We ran DFT-HSE06 on AlTe2I (I212121) and found that its computed least direct gap is 1.38 eV and its computed band gap with spin-orbit coupling is 1.21 eV.
When K2BaTe2 (P4/nmm) is calculated with the RPA on formation and cohesion (on r2SCAN's orbitals), the formation energy by the RPA is -1.49 eV per atom.
When TiIrF5 (R-3) is calculated with r2SCAN+U, the volume is 14.8 Å³/atom.
When Sb2B3N3TeBr (P321) is calculated with r2SCAN+rVV10, the bulk modulus is 52 GPa.
We ran DFT-r2SCAN on yttrium niobate (P2/c) and found that its density is 5.57 g/cm³, its energy above competing phases is -109 meV/atom and its cohesive energy is 7.11 eV/atom. In experiments on YNbO4 (β-fergusonite, C2/c), the density is 5.57 g/cm³ (calculated from cell).
When Ta6Co6Si (R-3m) is calculated with DFT-r2SCAN, the shear modulus is 79 GPa and the Young's modulus is 210 GPa.
When TiMn (Pm-3m) is calculated with DFT-r2SCAN, the density is 6.14 g/cm³, the energy above competing phases is -16 meV/atom, the cohesive energy is 4.08 eV/atom and the states at Fermi level is 0.87 per eV per atom.
We ran DFT-r2SCAN on CrRu3Si4 (P21) and found that its largest atomic moment is 2.23 μB, its magnetisation is 0.00 T, its size of the spin polarisation at Fermi level is 0.00 % and its lead of parallel spins over the best other order is -32.2 meV per magnetic atom.
When K2AuBi (Cmcm) is calculated with r2SCAN+rVV10, the energy of formation is -0.50 eV/atom.
When Ca3Ga3As4 (C2/m) is calculated with DFT-r2SCAN, the density is 4.16 g/cm³, the energy above competing phases is 38 meV/atom and the cohesive energy is 3.54 eV/atom.
When Ca2MoCu (Pmma) is calculated with DFT-r2SCAN, the density is 3.69 g/cm³, the energy above competing phases is 63 meV/atom, the cohesive energy is 3.42 eV/atom and the states at Fermi level is 0.73 per eV per atom.
We ran DFT-r2SCAN on Ba2PtO2 (I4/mmm) and found that its shear modulus is 36 GPa and its Young's modulus is 93 GPa.